r2SCAN run on Ti-Ta-Mo compound TiTa₄Mo (space group C2/m), uniaxial strain ε = -0.75% along [100] (remark: without LO-TO splitting) finished: highest-frequency Γ mode without LO–TO splitting = 242 cm^-1
r2SCAN run on cesium iodide CsI₂ (space group C2/m), biaxial ε_∥ = +1%, (100) plane (remark: without LO-TO splitting) finished: highest-frequency Γ mode without LO–TO splitting = 155 cm^-1
LDA run on P₂Se (space group P2₁/m), biaxial ε_∥ = +0.75%, (001) plane (remark: without LO-TO splitting) finished: highest-frequency Γ mode without LO–TO splitting = 449 cm^-1
r2SCAN run on tau-MnAl (space group P4/mmm), -0.8% biaxial strain in the (110) plane (remark: without LO-TO splitting) finished: highest-frequency Γ mode without LO–TO splitting = 333 cm^-1
WC run on Li-Y-Au-Ga compound LiYAuGa (space group F-43m) (remark: without LO-TO splitting) finished: highest-frequency Γ mode without LO–TO splitting = 336 cm^-1
rVV10 run on Ca₃Sb₂S₄Te₂ (space group R-3m), (0001) plane strained biaxially by +1.5%, remaining dimensions unchanged (remark: without LO-TO splitting) finished: highest-frequency Γ mode without LO–TO splitting = 289 cm^-1
PBEsol run on AgCu₂PSe₄ (space group I-42m) (remark: without LO-TO splitting) finished: highest-frequency Γ mode without LO–TO splitting = 357 cm^-1
r2SCAN run on cadmium selenide (space group P3₁21) (remark: without LO-TO splitting) finished: highest-frequency Γ mode without LO–TO splitting = 200 cm^-1
PBEsol run on Ag2Hg2Sc2TeS5 (space group P1) (remark: without LO-TO splitting) finished: highest-frequency Γ mode without LO–TO splitting = 357 cm^-1
r2SCAN run on tialite (aluminum titanate), biaxial ε_∥ = +0.75%, (100) plane (remark: without LO-TO splitting) finished: highest-frequency Γ mode without LO–TO splitting = 883 cm^-1
PBEsol run on manganese cobalt germanide Mn₂CoGe (space group F-43m) (remark: doubtful; without LO-TO splitting) finished: highest-frequency Γ mode without LO–TO splitting = 268 cm^-1
HSE06 run on copper bismuth oxide CuBi₃O₆ (space group P2/m) (remark: without LO-TO splitting) finished: highest-frequency Γ mode without LO–TO splitting = 617 cm^-1
PBEsol run on Be₂AsN₃ (space group Cmc2₁), under 10 GPa (remark: without LO-TO splitting) finished: highest-frequency Γ mode without LO–TO splitting = 868 cm^-1
PBEsol run on Ta-Cu-Ga compound TaCuGa₂ (space group P4/mmm) (remark: without LO-TO splitting) finished: highest-frequency Γ mode without LO–TO splitting = 240 cm^-1
PBEsol run on barium lanthanum bismuth oxide Ba₂LaBiO₆ (space group Fm-3m) (remark: without LO-TO splitting) finished: highest-frequency Γ mode without LO–TO splitting = 686 cm^-1
PBEsol run on strontium manganese cobalt phosphide SrMnCoP₂ (space group I-4m2), in the SrMnIrP₂ lattice (remark: without LO-TO splitting) finished: highest-frequency Γ mode without LO–TO splitting = 382 cm^-1